DFT results

r²SCAN predicts that a S-on-Se substitution (S_Se) (site 2 of 2) in monoclinic PtSeTe (C2/m) (1 in 12) has a density of states within about 0.4 eV of the Fermi energy of 0.303 states/eV per atom. AM05 predicts that Ga substituting for Zn in ZnO2 (Pa-3) (1 in 16) (remark: doubtful: it includes the strain energy of another functional's geometry) has a substitutional energy of 0.8 eV. SCAN+rVV10 gives the (101) surface of Ba4Ga (I4/m) (11.6 Å film) an E_vac − EF of 2.4 eV. PBEsol gives tetragonal Hf4N4NbTa3 (I4mm) a formation energy per atom of -1.2 eV atom⁻¹. HSE06 predicts that a Ru-on-Hf substitution (Ru_Hf) in 1T-HfSe2 (P-3m1) (11.1% Ru) has a net spin magnetisation per cell of 2 μ_B and a maximum atom-resolved spin moment of 1.214 μ_B. HSE06 predicts that a Fe-on-Ni substitution (Fe_Ni) (site 1 of 2) in tetragonal CoNi2Pt3Si6 (P4mm) (1 in 8) has a substitutional energy of 1.6 eV. GAM gives monoclinic BaCd2K2Te4 (C2/m) a calculated bandgap energy of 1.2 eV. r2SCAN+rVV10 gives orthorhombic perovskite CaO3Zr(001) (5.6 Å film) a surface energy per unit area of 1.5 J m-2. optB88-vdW gives orthorhombic NiSi (Pmmn) a density of states within about 0.4 eV of the Fermi energy of 0.286 states/eV per atom. rev-vdW-DF2 gives monoclinic BrCl3Ta (C2/m) a Hill shear modulus of 9.57 GPa, a modulus of elasticity (Hill average) of 24.51 GPa, a max. Γ phonon freq. (computed cell) of 357.5 1/cm and a Hill-averaged Poisson ratio of 0.281. HSE12s predicts that ZrGa2-type Al2Ti has a density of states within about 0.4 eV of the Fermi energy of 0.349 states/eV per atom. PBEsol predicts that the (100) surface of LaTiIr2Ga (I-4m2) (4.1 Å film) has a density of states within about 0.2 eV of the Fermi energy of 0.987 states/eV per atom. r²SCAN gives a neutral vacant Mo site (Va_Mo) in orthorhombic MoPt2 (Cmcm) (36-atom cell) a density of states within about 0.4 eV of the Fermi energy of 0.628 states/eV per atom. PBEsol predicts that a neutral Cu-on-Al antisite defect (Cu_Al) in Heusler AlCu2Hf (32-atom cell) has a density of states within about 0.4 eV of the Fermi energy of 0.275 states/eV per atom. HSE06 predicts that trigonal As2Be2LiNa(11-20) (P-3m1) (7.6 Å film) has a mean distance to the closest neighbouring atom of 2.391 angstrom, a film thickness measured between the outermost atomic centers of 5.805 angstrom and a minimum distance between any two atoms of 2.174 angstrom. HSE06 predicts that a slab cut parallel to the (010) plane of AgFO (about 10 Å thick (on the ordered crystal's own axes)) (remark: doubtful: the cell's symmetry or starting geometry may have kept it from a lower structure) has a calculated min. direct gap of 0.748 eV. HSE06 gives a neutral Pt-on-Ge antisite in YPt2Ge (P63/mmc) (32-atom cell) a density of states within about 0.4 eV of the Fermi energy of 0.364 states/eV per atom. PBEsol gives monoclinic AgCd4CuGa2Se8 (Pm) a volume per atom of 25 Å³ per atom. HSEsol predicts that orthorhombic Si5Sn3 (Pmm2) has a calculated widest DOS gap near the Fermi level EF of 0.330 eV and a calculated E_gap (HOMO-LUMO) of 0.330 eV. PBEsol gives rhombohedral AsHgSb(11-20) (R3m) (5.8 Å film) a density of states within about 0.2 eV of the Fermi energy of 0.128 states/eV per atom. r²SCAN gives a neutral vacant In site (Va_In) (site 4 of 6) in triclinic GaIn6Sb7 (P1) (28-atom cell) an average outward breathing displacement of the defect's nearest neighbours of -0.350 angstrom and a maximum host-atom displacement Δr_max of 0.384 angstrom. BEEF-vdW predicts that Sc2Pt2In (P4/mbm) (remark: doubtful: it includes the strain energy of another functional's geometry) has a formation energy per atom of -1.0 eV atom⁻¹. PBEsol gives a neutral vacant Co site (Va_Co) (next to 6 Co and 8 Ga) in tetragonal Co4Ga5Rh (P4/mmm) (40-atom cell, from the pure elements) a formation energy E_f of 0.5 eV. r²SCAN gives monoclinic LiN12Na3 (C2/m) a CBM effective mass of 1.13 mₑ.